Computed values

tetragonal HfO2; r2SCAN; hole mass (in the ab plane): 2.0 m_e; hole mass (along c): 1.7 m_e
triclinic C28H32N6 in P-1, no. 2; r2SCAN+rVV10; hole mass (at 4° from [110]): 16 m_e
rhombohedral CoMn2TiO6 (cobalt manganese titanium oxide) in R3, no. 146; r2SCAN+U; hole mass (in the ab plane): 1.6 m_e; hole mass (along c): 1.4 m_e
orthorhombic CuMg14NiO16 (copper magnesium nickel oxide) in Pmmm, no. 47; r2SCAN+U; hole mass (along c): 1.5 m_e; hole mass (along a): 3.6 m_e; hole mass (along b): 35 m_e
Ba3As2S8 in P21/c; r2SCAN+rVV10; hole mass (along b): 0.45 m_e; hole mass (along c): 3.2 m_e
orthorhombic Cs2CdTe2 (cesium cadmium telluride) in Ibam, no. 72; r2SCAN+rVV10; hole mass (along a): 1.1 m_e; hole mass (along c): 1.8 m_e; hole mass (along b): 9.4 m_e
monoclinic Cs2Ag2UTe4 (cesium silver uranium telluride) in C2/m, no. 12; r2SCAN+rVV10; hole mass (along b): 0.34 m_e; hole mass (at 8° from a): 1.6 m_e; hole mass (at 8° from the normal to the ab plane): 8.9 m_e
triclinic C26H20N6O12 in P-1, no. 2; r2SCAN+rVV10; hole mass (along a): 12 m_e
SrVO2(SeO3)F in Pbca; r2SCAN; hole mass (along b): 2.5 m_e; hole mass (along c): 4.1 m_e; hole mass (along a): 5.7 m_e
C9H5ClN2O2 in P-1; r2SCAN+rVV10; hole mass (at 6° from b): 9.8 m_e; hole mass (at 7° from the normal to the ab plane): 15 m_e
monoclinic RbTaCl6 (rubidium tantalum chloride) in C2/c, no. 15; r2SCAN+rVV10; hole mass (at 11° from [101]): 4.8 m_e; hole mass (at 11° from [10−1]): 7.9 m_e; hole mass (along b): 9.1 m_e
trigonal FeSrIO6 in P312, no. 149; r2SCAN; hole mass (in the ab plane): 11 m_e